Computed values

At the r2SCAN+rVV10 level, the reaction O-MoCl4* + Si2H6 → O-MoHCl3* + SiH2(SiH3)Cl (ligand swap with a co-reactant; following O-H* + MoCl5 → O-MoCl4* + HCl; the grafted Mo is bonded to one O of the surface) on alpha-cristobalite SiO₂ (101) surface, single silanol coverage 4.9 /nm² (1.63 nm² surface cell) (remark: not checked against measurements) shows an E_ads of the unreacted molecule (negative = bound) of -0.32 eV, a reaction energy from separated reactants to separated products of 0.15 eV, a reaction energy excluding product desorption (separated reactants to adsorbed products) of -0.50 eV and an E_des (product) of 0.65 eV.
At the rev-vdW-DF2//r2SCAN+rVV10 level, the etch step F2(g) → F (on a further Si and a further Si) + F (on the site's own Si), with the surface's Si-Si parted (the first reaction of F2 near the Si-Si back bond of (*Si)2SiF2; once the site has reacted with 1 F2) on (2×1)-reconstructed Si(100) carrying one F on every dimer atom (1.18 nm² surface cell) (remark: not checked against measurements) shows an adsorption energy E_ads prior to reaction, with negative values for exothermic adsorption of -0.10 eV and a reaction energy relative to the separated reactants of -5.71 eV.
At the rev-vdW-DF2//r2SCAN+rVV10 level, the reaction BH3(g) → BH2* + H* (dissociative adsorption) at the two atoms of one dimer (bare Si and bare Si) on Si₀.₅Ge₀.₅(001)-(2×1), clean surface (2.46 nm² surface cell) (remark: not checked against measurements; one random arrangement of the alloy) shows an E_ads of the unreacted molecule (negative = bound) of -1.89 eV and a reaction energy from separated reactants to product of -1.83 eV.